{"formula": "Y3Cu2In9", "sg": "Immm", "xc": "r2SCAN", "imaginary part of the interband dielectric function at 3 eV": 18, "imaginary part of the interband dielectric function at 5 eV": 5.6}
{"formula": "Y5Rh2Au2", "sg": "Cmce", "xc": "r2SCAN", "bandwidth of hyperbolic dispersion [eV]": 0.00, "average interband contribution to Im(ε) in the 800–2500 nm range": 38}
{"formula": "Rb2Cu(CO3)2", "sg": "C2/m", "xc": "r2SCAN+U", "average copper spin moment with its induced spin polarisation included [μB]": 1}
{"formula": "Mg2CdBr6", "sg": "P-31m", "xc": "r2SCAN+rVV10 shifted to the HSE06 gap", "long-wavelength refractive index": 1.89, "high-frequency dielectric constant ε_∞": 3.57, "refractive index at 589 nm": 1.93, "long-wavelength Δn": 0.032, "birefringence at 589 nm": 0.035, "reciprocal dispersive power": 32}